Calculated properties

triclinic NaYCl<sub>4</sub> [No. 2] by r²SCAN → high-frequency relative permittivity 3.00
orthorhombic CsGeIBr<sub>2</sub> [No. 38] by r2SCAN+rVV10, averaged at 300 K → direction-averaged hole mass 0.11 m0
tetragonal K<sub>2</sub>CdF<sub>4</sub> [No. 139] by r²SCAN → mass density 3.49 g cm⁻³, E<sub>hull</sub> (compound itself excluded from the hull) 22 meV atom⁻¹, cohesive energy per atom 3.65 eV per atom
hexagonal Sm<sub>2</sub>OTeF<sub>2</sub> [No. 176] by r²SCAN → formation energy from the elements -3.5 eV per atom
tetragonal CsInSiS<sub>4</sub> [No. 125] by r2SCAN+rVV10 → mass density 3.15 g cm⁻³, cohesive energy per atom 3.94 eV per atom
tetragonal Lu<sub>2</sub>BiThO<sub>4</sub> [No. 123] by r2SCAN+rVV10 → minimum plasma frequency over polarization directions 0.10 eV, total solar absorptance of a smooth, flat surface 54 %, −ε<sub>1</sub>/ε<sub>2</sub> at 633 nm 0.00, spectral reflectance at 633 nm 43 %
tetragonal MgRh<sub>2</sub>Si<sub>2</sub> [No. 139] by r²SCAN → highest zone-centre vibrational wavenumber excluding the longitudinal-optical (LO) shift 509 cm-1, frequency of the lowest-lying optical mode 137 cm-1, RMS phonon frequency 264 cm-1
cubic Cs<sub>2</sub>ThCl<sub>6</sub> [No. 225] by r2SCAN+rVV10 → highest zone-centre vibrational wavenumber excluding the longitudinal-optical (LO) shift 308 cm-1, dominant Raman peak position (120–400 cm⁻¹ window) 124 cm-1, dS/dΩ of the strongest Raman line within 120–400 cm⁻¹ 238.2 10⁻⁹ per cm and steradian, total Raman dS/dΩ (non-LO modes, 120–400 cm⁻¹) 336.6 10⁻⁹ per cm and steradian, area of the most intense Raman band in the 120–400 cm⁻¹ range as a percentage of the full-spectrum area 71 %